Calculated properties

With binary-encounter-Bethe (BEB) theory on G0W0 levels//ωB97X-D3(BJ), we obtain for gaseous Si(NCO)3 (name: tris(isocyanato)silicon) (remark: not checked against measurements) an energy of the electron-impact ionisation cross-section maximum of 89 eV.

With binary-encounter-Bethe (BEB) theory on G0W0 levels//ωB97X-D3(BJ), we obtain for gaseous GeMe3(iPr) (name: isopropyltrimethylgermane) (remark: not checked against measurements) an energy of the electron-impact ionisation cross-section maximum of 69 eV.

With binary-encounter-Bethe (BEB) theory on G0W0 levels//ωB97X-D3(BJ), we obtain for gaseous InMe(CF3) (name: methyl(trifluoromethyl)indium) (remark: not checked against measurements) an energy of the electron-impact ionisation cross-section maximum of 94 eV.

Calculations on gaseous InH (name: indium monohydride) with binary-encounter-Bethe (BEB) theory on G0W0 levels//ωB97X-D3(BJ) (remark: not checked against measurements) yield an energy of the electron-impact ionisation cross-section maximum of 60 eV.

Calculations on gaseous GeCl2Br (name: bromodichlorogermyl radical) with binary-encounter-Bethe (BEB) theory on G0W0 levels//ωB97X-D3(BJ) (remark: not checked against measurements) yield an energy of the electron-impact ionisation cross-section maximum of 64 eV.

With binary-encounter-Bethe (BEB) theory on G0W0 levels//ωB97X-D3(BJ), we obtain for gaseous SiMe(OMe)2 (name: dimethoxo(methyl)silicon) (remark: not checked against measurements) an energy of the electron-impact ionisation cross-section maximum of 76 eV.

Calculations on gaseous MgF (name: magnesium monofluoride) with binary-encounter-Bethe (BEB) theory on G0W0 levels//ωB97X-D3(BJ) (remark: not checked against measurements) yield an energy of the electron-impact ionisation cross-section maximum of 66 eV.

Calculations on gaseous SnMe2Et (name: ethyldimethyltin) with binary-encounter-Bethe (BEB) theory on G0W0 levels//ωB97X-D3(BJ) (remark: not checked against measurements) yield an energy of the electron-impact ionisation cross-section maximum of 64 eV.